{"formula": "β-Si3N4(0001) with 6.0 NH2 and 6.0 NH per nm²", "case": "C atom (in C5H5Mg; bonded to H, 2 C and Mg; one of 2 alike) of the adsorbed product of the step N-H* + MgCp2 → N-Mg(C5H5)* + CpH, coverage 0.67 per nm²", "xc": "r2SCAN+rVV10", "remark": "the product may have lower forms", "d(C–H) [angstrom]": 1.08, "shortest C-C bond distance [angstrom]": 1.41, "largest bonded C–C distance [angstrom]": 1.44, "d(C–Mg) [angstrom]": 2.33, "vertical distance above the highest heavy atom of the adsorbate-free surface [angstrom]": 2.1}
{"formula": "bare Mo(110) surface", "case": "C atom (in C4H9S; bonded to 2 H, C and S) of reacted BuSH (split into C4H9S (on Mo) and H (on Mo)), coverage 0.89 per nm²", "xc": "r2SCAN+rVV10", "remark": "other products may be lower", "d(C–H) [angstrom]": 1.09, "d(C–C) [angstrom]": 1.52, "d(C–S) [angstrom]": 1.86, "vertical distance above the highest heavy atom of the adsorbate-free surface [angstrom]": 3.6}
{"formula": "amorphous Al2O3 with 7.2 OH groups/nm²", "case": "C atom (bonded to 3 H and C; one of 2 alike) of intact adsorbed HNEt2, coverage 0.90 per nm²", "xc": "r2SCAN+rVV10", "remark": "one small patch, and a learned potential made the glass; the surface is metastable, as it has a lower form", "d(C–H) [angstrom]": 1.09, "d(C–C) [angstrom]": 1.51, "vertical distance above the highest heavy atom of the adsorbate-free surface [angstrom]": 1.3}
{"formula": "α-cristobalite SiO2(101) with 4.9 Si-CH3 per nm²", "case": "surface C atom (bonded to 3 H and Si; 0.5 Å below the surface's top heavy atom; one of 4 alike)", "xc": "r2SCAN+rVV10", "d(C–H) [angstrom]": 1.09, "d(C–Si) [angstrom]": 1.84}